At the DFT (r2SCAN) level, orthorhombic Ag1 Nb1 S3 (Cmcm, #63) shows a volume of 19 Å³/atom. According to DFT (r2SCAN), tetragonal Ba2 F2 Se2 Zn1 (P-4m2, #115) has a refractive indices for light polarised (across c) of 2.210 and a refractive indices for light polarised (along c) of 1.985. According to r2SCAN+rVV10, CdBeTe2 (Cm) has a vibrational free energy (50 K) of 33 meV/atom, a vibrational free energy (100 K) of 27 meV/atom, a vibrational free energy (200 K) of 4 meV/atom, a vibrational free energy (298 K) of -30 meV/atom, a vibrational free energy (600 K) of -175 meV/atom and a vibrational free energy (1000 K) of -425 meV/atom. At the r2SCAN+U level, trigonal Fe1 Mn2 O9 Sr3 (P-3m1, #164) (temperature: 300 K) (remark: metallic, and in good metals electrons carry most of the heat; the lattice part leaves out scattering by electrons, so may be too high) shows a lattice thermal conductivity within one 100 nm grain (a) of 4.8 W/(m K), a lattice thermal conductivity within one 100 nm grain (b) of 4.8 W/(m K) and a lattice thermal conductivity within one 100 nm grain (c) of 4.3 W/(m K).